Simulation summary

At the r2SCAN level, substitutional La on the Ti site at the maximum of the generalized stacking fault energy (GSFE) curve for 1/3[-12-10] slip on the (10-10) plane in Ti (P6<sub>3</sub>/mmc, hexagonal) (remark: this method probably overstates the magnetism) shows a distance from La to its nearest atom (on the site nearest the fault plane) of 2.685 Å and a distance from La to its nearest atom (far from the fault) of 2.998 Å.
At the r2SCAN level, borosilicate glass with 4 B per 15 Si and one extra La atom (in the +2 charge state, mean over the most stable site of each cell) (remark: this method missed its lab check; the glass is a bond-switching model) shows a distance from La to its nearest atom of 2.71 Å.
According to r2SCAN, an extra La atom in amorphous Al3O3N (charge +3, mean over cells' lowest sites) (remark: this method missed its lab check; a learned potential made the glass) has a distance from La to its nearest atom of 2.29 Å.